Computed values

## MoN (molybdenum mononitride) [No. 194], same cell size and shape as NbN
GGA-PBE results
lowest zone-centre optic mode frequency (negative when imaginary): 93.59 cm⁻¹